AgHg2 in P6_3/mmc, No. 194; r²SCAN+rVV10; volumetric mass density: 13.53 g/cc; E_coh: 1.51 eV per atom; electronic density of states at the Fermi level N(E_F): 0.26 per eV per atom
Ti4C3N in C2/m, No. 12; r²SCAN; volumetric mass density: 5.03 g/cc; formation energy with respect to competing phases: 0 meV/atom; E_coh: 7.05 eV per atom; electronic density of states at the Fermi level N(E_F): 0.20 per eV per atom
ordered TlAlW1.5Mo0.5O8 in P3m1, No. 156; r²SCAN+rVV10; volumetric mass density: 5.87 g/cc; formation energy with respect to competing phases: 37 meV/atom; E_coh: 6.04 eV per atom
Zn3GaS4Cl in Cmc2_1, No. 36; r²SCAN+rVV10; volumetric mass density: 3.78 g/cc; E_coh: 3.40 eV per atom
Al2(CN2)3 in R-3c, No. 167; r²SCAN; volumetric mass density: 2.47 g/cc; formation energy with respect to competing phases: 70 meV/atom; E_coh: 5.87 eV per atom
Ca5In2Sb6 in Pbam, No. 55; r²SCAN+rVV10; volumetric mass density: 4.91 g/cc; formation energy with respect to competing phases: -22 meV/atom; E_coh: 3.48 eV per atom; vs observed: density 4.87 g/cm³ (orthorhombic, X-ray density)
CuScS2 in P-3m1; r²SCAN+rVV10; volumetric mass density: 3.90 g/cc; formation energy with respect to competing phases: 101 meV/atom; E_coh: 5.02 eV per atom
LiCu3 in P63/mmc; r²SCAN; volumetric mass density: 7.10 g/cc; formation energy with respect to competing phases: 30 meV/atom; E_coh: 3.31 eV per atom; electronic density of states at the Fermi level N(E_F): 0.31 per eV per atom
Ta2Ge2C in P6_3/mmc, No. 194; r²SCAN; volumetric mass density: 11.18 g/cc; formation energy with respect to competing phases: 122 meV/atom; E_coh: 6.56 eV per atom; electronic density of states at the Fermi level N(E_F): 0.43 per eV per atom
MoOF4 in P2_1/c, No. 14; r²SCAN+rVV10; volumetric mass density: 3.71 g/cc; formation energy with respect to competing phases: -36 meV/atom; E_coh: 4.70 eV per atom
CsGaTe2 in I4/mcm; r²SCAN+rVV10; volumetric mass density: 5.21 g/cc; formation energy with respect to competing phases: 34 meV/atom; E_coh: 3.07 eV per atom
Ba8Sr7Pb(O2)16 in P1, No. 1; r²SCAN; volumetric mass density: 5.31 g/cc; formation energy with respect to competing phases: 51 meV/atom; E_coh: 4.54 eV per atom
Mg5Ti3O8 in P-6m2, No. 187; r²SCAN; volumetric mass density: 4.36 g/cc; formation energy with respect to competing phases: 75 meV/atom; E_coh: 5.67 eV per atom
Mg2SnSeI4 in Cmcm, No. 63; r²SCAN; volumetric mass density: 3.65 g/cc; formation energy with respect to competing phases: 100 meV/atom; E_coh: 2.72 eV per atom
Nb, non-spin-polarized; r²SCAN; volumetric mass density: 8.57 g/cc; E_coh: 6.43 eV per atom; electronic density of states at the Fermi level N(E_F): 1.418 per eV per atom; vs observed: Nb (Im-3m): cohesive energy 175 kcal/mol (298 K); Nb (bcc, Im-3m): density 8.58 g/cm³ (293 K, X-ray diffraction)
SrTiN2 in P4/nmm; revTPSS; volumetric mass density: 4.67 g/cc
Ni2ZnGe3 in R3m; r²SCAN; volumetric mass density: 7.48 g/cc; formation energy with respect to competing phases: 28 meV/atom; E_coh: 3.90 eV per atom; electronic density of states at the Fermi level N(E_F): 0.33 per eV per atom
MgCoSi in Pnma, No. 62; r²SCAN; volumetric mass density: 4.50 g/cc; formation energy with respect to competing phases: 11 meV/atom; E_coh: 4.01 eV per atom; electronic density of states at the Fermi level N(E_F): 0.53 per eV per atom
Sr5CaIr4O18 in P1; r²SCAN; volumetric mass density: 6.30 g/cc; formation energy with respect to competing phases: 27 meV/atom; E_coh: 5.11 eV per atom
Pb3Mn2V3O12F in P6_3/m, No. 176; r²SCAN; volumetric mass density: 6.22 g/cc; formation energy with respect to competing phases: 63 meV/atom; E_coh: 5.23 eV per atom
Rh2NbIn in I4/mmm, No. 139; revTPSS; volumetric mass density: 10.89 g/cc; electronic density of states at the Fermi level N(E_F): 0.51 per eV per atom
NaBa4Lu3H6O6 in R-3c, No. 167; r²SCAN; volumetric mass density: 6.34 g/cc; formation energy with respect to competing phases: 35 meV/atom; E_coh: 4.78 eV per atom
Ru4Al2Si in Pnma, No. 62; r²SCAN; volumetric mass density: 8.79 g/cc; formation energy with respect to competing phases: 87 meV/atom; E_coh: 5.86 eV per atom; electronic density of states at the Fermi level N(E_F): 0.71 per eV per atom
Nb2SiTe4 in P2_1/c, No. 14; r²SCAN; volumetric mass density: 6.25 g/cc; formation energy with respect to competing phases: -28 meV/atom; E_coh: 4.36 eV per atom